[ωB97M-V//ωB97X-D3(BJ)] gaseous SiMe⁻, triplet, anion of: methylsilicon (remark: the singlet is spin-contaminated, so the true gap is probably about twice this): electronic energy of the singlet relative to the triplet = 0.26 eV
[LAK on r2SCAN geometries] a-InGaZnO4 (cooling rate 270 K/ps), O atom (bonded to 2 In, 1 Ga and 1 Zn; to 1 In, 1 Ga and 1 Zn without the defect; 3.74 Å from the defect) at an O vacancy holding two H (charge +2; as one H on metal and a hydroxyl; the missing O was bonded to 3 Zn; nearest metals Zn at 1.8 Å, Zn at 2.2 Å, Zn at 2.5 Å, Zn at 3.2 Å and In at 3.7 Å) (remark: such values missed their lab check; a learned potential made the glass): quadrupole coupling C_Q of ¹⁷O = 1.81 MHz
[HSE06-D3(BJ)//r2SCAN+rVV10] amorphous Al2O3 with 7.2 OH/nm², phenol adsorbed, in-plane cell area 1.11 nm² (remark: not checked against measurements; includes a surface proton's move; one patch of a glass that a learned potential made; the slab has a lower form): molecular adsorption energy (negative if bound) = -1.43 eV
[rev-vdW-DF2] loss of one H atom from adsorbed CH2C(O)O to the Rh(211) surface, leaving CHC(O)O* and H* (remark: not checked against measurements): reaction energy (each species adsorbed separately) = 0.05 eV
[rev-vdW-DF2//r2SCAN+rVV10] amorphous HfO2 with 6.7 OH/nm², reaction [CH3O3S]* + HfCp(NMe2)3 → NMe2* + [CH3O3S]Hf(C5H5)(NMe2)2* (HfCp(NMe2)3 = (cyclopentadienyl)tris(dimethylamido)hafnium) at a full inhibitor layer of methanesulfonic acid (bound by MeSO3H + OH* → CH3SO3* + H2O; 4.2 per nm²), less one molecule per cell,, in-plane cell area 1.19 nm² (remark: not checked against measurements; one patch of a glass that a learned potential made; the reference layer relaxed to a lower form): reaction energy (from the separated reactants to the adsorbed products) = -0.24 eV
[r2SCAN + Landauer transport] Σ35 (513)[11-2] symmetric tilt grain boundary in rock-salt HfN (remark: this method missed its lab check on pure metals' clean boundaries; may not be converged): specific resistance = 0.991 fΩ m², mean electron reflection probability = 53.2 %, Landauer conductance per area = 0.5367 ×10¹⁵ S/m²
[r2SCAN+rVV10] SiO2 glass of ordinary density modelled by the bond-switching method, reaction Si-O + H2O → Si-OH + H-O of one molecule with one Si-O bond, at the top of the reaction barrier for one typical 1.62 Å bond, first shell of attacked Si: 4 O, of departing O: 2 Si, starting angle at O 157° (remark: the glass is a bond-switching model): distance from the attacked Si to the leaving O = 1.90 Å, distance from the attacked Si to the molecule's O = 1.77 Å, distance from the molecule's O to the transferred H = 1.51 Å, distance from the leaving O to the transferred H = 1.03 Å
[rev-vdW-DF2] Si-terminated hexagonal MoSi2(10-11) with adsorbed N(CH3)2: shortest bond from adsorbate N to surface Si = 1.89 Å, C-H bond length within the adsorbate = 1.10 Å, longest C-N bond length within the adsorbate = 1.49 Å
[ωB97M-V//ωB97X-D3(BJ)] F⁻ formation from gaseous SiF4(NH3) by electron-induced ion-pair dissociation, leaving SiF3(NH3)⁺ (remark: not checked against measurements): thermochemical threshold energy at 0 K = 8.97 eV
[r2SCAN ΔSCF on r2SCAN+rVV10 geometries] Mo(110), with half a layer of O in threefold hollows (2×1), surface Mo atom (bonded to 2 O and 10 Mo, and to O of the adsorbate; 1.1 Å below the adsorbate-free surface's top heavy atom) beside reacted W(CO)6 (split into C5O5W (on Mo and O) and CO (on Mo)), coverage 0.89 per nm² (remark: its lab check passed, but had no case like this; other products may be lower): core-level Mo 3d5/2 binding energy (from the Fermi level, calibrated to one measured line) = 228.29 eV, core-level Mo 3d5/2 binding-energy shift (relative to the substrate's own line) = 0.40 eV, initial-state part of the Mo 3d5/2 shift (relative to the substrate's own line) = 0.47 eV, final-state (screening) part of the Mo 3d5/2 shift (relative to the substrate's own line) = -0.07 eV
[r2SCAN ΔSCF] a-InGaZnO (In:Ga:Zn = 1:2:1), O atom (neighbours Ga at 1.83 Å (which has 5 O), Ga at 1.88 Å (4 O), In at 2.14 Å (6 O); 2.69 Å from the defect) at interstitial H (charge -1; as H on metal; nearest metals Zn at 1.7 Å, Ga at 1.9 Å, Zn at 2.6 Å, Ga at 2.9 Å and In at 3.0 Å) (remark: not checked against measurements; a learned potential made the glass; usually not the lowest form at this charge; includes a lasting rearrangement of the glass; without the cell's charged background, about 0.2 eV higher per unit of positive charge): core-level O 1s binding-energy shift (relative to its element's mean in the defect-free film) = -0.81 eV
[harmonic transition-state theory on rev-vdW-DF2] the reaction CH3CHCH2* → CH3CHCH* + H* on Ni(111) (remark: this method missed its lab check on barriers): log10 of the forward rate constant in s⁻¹ (200 °C) = 8.5, log10 of the forward rate constant in s⁻¹ (300 °C) = 9.3, log10 of the forward rate constant in s⁻¹ (400 °C) = 9.9, log10 of the backward rate constant in s⁻¹ (300 °C, per site at unit coverages) = 8.1, log10 of the reaction probability per collision from the gas (300 °C) = 0.0